coincidence interface of Ru(0001) with Ta-terminated WC-type TaN(0001), matched at 16:13 surface cells, rotated by 13.9°, TaN strained by 2.2% and 2.2% / r2SCAN+rVV10 (remark: not checked against measurements; an idealized interface) / cleavage work within the ruthenium, leaving the interfacial ruthenium layer attached 5.68 J m-2
coincidence interface of Ru(0001) with N-terminated TiN(111), matched at 16:13 surface cells, rotated by 13.9°, TiN strained by 0.3% and 0.3% / DFT-PBEsol (remark: not checked against measurements; an idealized interface; its electronic or magnetic state is unsure) / cleavage work within the ruthenium, leaving the interfacial ruthenium layer attached 6.11 J m-2